Computed values

Compound  Symmetry  Case  experiment  Functional  Remark  Result
TiAg3  Pm-3m  -  -  PBEsol  -  unit cell dimension a 4.080 Å; mass per unit volume 9.079 g/cm3; mean distance to the closest neighbouring atom 2.885 Å; shortest nearest-neighbor distance 2.885 Å
B20-type MnGe(001) surface  -  6.9 Å thick film  -  LDA  -  surface energy σ 1.91 J/m²
LiMg2Ag(110) surface  Fm-3m, #225  9.4 Å thick film  -  PBEsol  -  electronic DOS in a window of about ±0.2 eV centered on the Fermi energy 0.421 states/eV per atom
rock-salt ScSe  Fm-3m  (001) surface, 13.5 Å film  -  rSCAN  doubtful: it includes the strain energy of another functional's geometry  surface energy σ 0.35 J/m²
Mg3Sn(0001) surface  P6_3/mmc, #194  5.2 Å thick film  -  PBEsol  -  vacuum work function 3.85 eV
Cd2Zn2SiGeS8  C2/m, #12  Al_Ge center, 1-in-4 replacement  -  r²SCAN  doubtful: it includes the strain energy of another functional's geometry  substitution energy -1.97 eV
AlF3  Cmcm, #63  -  AlF3 (R-3c): band gap = 11.0 eV (approximate value)  HSE06@PBE  -  calculated maximum gap around the Fermi energy 9.751 eV; calculated energy gap between occupied and unoccupied states 9.751 eV
CaCl2-type GeO2  Pnnm  N substituting for O, under -1% of biaxial strain in the (100) plane, 1 in 16  -  PBEsol+D3(BJ)  doubtful: it includes the strain energy of another functional's geometry  substitution energy 4.32 eV